Calculations on a Nb atom (bonded to 5 Cl, and to O of the surface) of intact adsorbed NbCl5 on Si(100)-(2×1), with one OH and one H on each dimer, and every OH on the same side of the row (coverage 0.85 per nm²) with HSE06 ΔSCF on r2SCAN+rVV10 geometries (remark: not checked against measurements; the surface is metastable, as it has a lower form; less sure, as electrons probably drifted into a level that the hole pulls down; less sure for a transition metal in a compound) yield a Nb 3d5/2 core-level shift with respect to Nb bound to 5 Cl atoms in gaseous NbCl5 of -3.19 eV.